When CuMgSe2O8 in P21/c (at 300 K) is calculated with r²SCAN, the lattice contribution to the thermal conductivity is 4.3 W/m·K, the monoisotopic lattice thermal conductivity is 4.3 W/m·K, the lattice thermal conductivity including grain-boundary scattering (100 nm grains) is 3.1 W/m·K, the lattice thermal diffusivity is 1.8 mm²/s, the constant-volume volumetric heat capacity ρc_v is 2.37 MJ/(m³ K) and the heat-capacity-weighted anharmonic linewidth (% of frequency) is 2.1. We ran r²SCAN on palladium diarsenide (PdAs2) in C2/c (at 300 K) and found that its lattice contribution to the thermal conductivity is 21 W/m·K, its monoisotopic lattice thermal conductivity is 22 W/m·K, its lattice thermal conductivity including grain-boundary scattering (100 nm grains) is 9.8 W/m·K, its lattice thermal diffusivity is 11 mm²/s, its constant-volume volumetric heat capacity ρc_v is 1.94 MJ/(m³ K) and its heat-capacity-weighted anharmonic linewidth (% of frequency) is 0.43. When Ge4SeS3 in P-1 (at 600 K) is calculated with r2SCAN+rVV10, the lattice thermal conductivity along the a axis is 2.5 W/m·K, the κ_L,b is 2.4 W/m·K and the κ_lat (c axis) is 1.0 W/m·K. We ran r2SCAN+U on V4Ti2O9 in P-3c1 (at 600 K) and found that its lattice thermal conductivity along the a axis is 7.1 W/m·K, its κ_L,b is 7.1 W/m·K and its κ_lat (c axis) is 6.5 W/m·K. We ran r2SCAN+rVV10 on UNa8O6 in R-3 (at 600 K) and found that its lattice thermal conductivity along the a axis is 2.6 W/m·K, its κ_L,b is 2.6 W/m·K and its κ_lat (c axis) is 1.1 W/m·K. When half-Heusler SnRhTa (at 600 K) is calculated with r²SCAN, the lattice contribution to the thermal conductivity is 9.2 W/m·K, the monoisotopic lattice thermal conductivity is 9.3 W/m·K, the lattice thermal conductivity including grain-boundary scattering (100 nm grains) is 6.1 W/m·K, the lattice thermal diffusivity is 4.4 mm²/s, the constant-volume volumetric heat capacity ρc_v is 2.10 MJ/(m³ K) and the heat-capacity-weighted anharmonic linewidth (% of frequency) is 1.2. When GdSr2SbO6 in P21/c (at 300 K) is calculated with r²SCAN, the lattice contribution to the thermal conductivity is 3.1 W/m·K, the monoisotopic lattice thermal conductivity is 3.1 W/m·K, the lattice thermal conductivity including grain-boundary scattering (100 nm grains) is 2.3 W/m·K, the lattice thermal diffusivity is 1.3 mm²/s, the constant-volume volumetric heat capacity ρc_v is 2.36 MJ/(m³ K) and the heat-capacity-weighted anharmonic linewidth (% of frequency) is 2.7. We ran r²SCAN on TbAl3(BO3)4 in R32 (at 300 K) and found that its lattice thermal conductivity along the a axis is 10 W/m·K, its κ_L,b is 10 W/m·K and its κ_lat (c axis) is 10 W/m·K. We ran r²SCAN on CuCaSrO3 in C2/m (at 300 K) and found that its lattice thermal conductivity along the a axis is 6.6 W/m·K, its κ_L,b is 7.9 W/m·K and its κ_lat (c axis) is 5.0 W/m·K. We ran r²SCAN on SrPdSe2O6 in C2/c (at 300 K) and found that its lattice contribution to the thermal conductivity is 2.5 W/m·K, its monoisotopic lattice thermal conductivity is 2.5 W/m·K, its lattice thermal conductivity including grain-boundary scattering (100 nm grains) is 2.0 W/m·K, its lattice thermal diffusivity is 1.2 mm²/s, its constant-volume volumetric heat capacity ρc_v is 2.02 MJ/(m³ K) and its heat-capacity-weighted anharmonic linewidth (% of frequency) is 2.5. When δ-aluminium oxide hydroxide in Pmn21 (at 600 K) is calculated with r²SCAN, the lattice thermal conductivity along the a axis is 17 W/m·K, the κ_L,b is 9.9 W/m·K and the κ_lat (c axis) is 11 W/m·K. We ran r²SCAN on Ag4GeP10 in R3m (at 300 K) (remark: metallic, and in good metals electrons carry most of the heat; the lattice part leaves out scattering by electrons, so may be too high) and found that its lattice thermal conductivity along the a axis is 1.9 W/m·K, its κ_L,b is 1.9 W/m·K and its κ_lat (c axis) is 2.0 W/m·K. When CaCuO2 in Cmmm (at 300 K) is calculated with r²SCAN, the lattice contribution to the thermal conductivity is 6.6 W/m·K, the monoisotopic lattice thermal conductivity is 6.6 W/m·K, the lattice thermal conductivity including grain-boundary scattering (100 nm grains) is 5.5 W/m·K, the lattice thermal diffusivity is 2.3 mm²/s, the constant-volume volumetric heat capacity ρc_v is 2.93 MJ/(m³ K) and the heat-capacity-weighted anharmonic linewidth (% of frequency) is 3.3. When NiY2B4O10 in P21/c (at 600 K) is calculated with r2SCAN+U, the lattice contribution to the thermal conductivity is 6.2 W/m·K, the monoisotopic lattice thermal conductivity is 6.3 W/m·K, the lattice thermal conductivity including grain-boundary scattering (100 nm grains) is 4.7 W/m·K, the lattice thermal diffusivity is 1.6 mm²/s, the constant-volume volumetric heat capacity ρc_v is 3.88 MJ/(m³ K) and the heat-capacity-weighted anharmonic linewidth (% of frequency) is 2.1. When Ca2SnO4 in Imma (at 600 K) is calculated with r²SCAN, the lattice contribution to the thermal conductivity is 6.1 W/m·K, the monoisotopic lattice thermal conductivity is 6.1 W/m·K, the lattice thermal conductivity including grain-boundary scattering (100 nm grains) is 4.3 W/m·K, the lattice thermal diffusivity is 2.3 mm²/s, the constant-volume volumetric heat capacity ρc_v is 2.66 MJ/(m³ K) and the heat-capacity-weighted anharmonic linewidth (% of frequency) is 2.8. When BaAsS3 in P21/c (at 300 K) is calculated with r2SCAN+rVV10, the lattice thermal conductivity along the a axis is 1.1 W/m·K, the κ_L,b is 1.2 W/m·K and the κ_lat (c axis) is 1.6 W/m·K.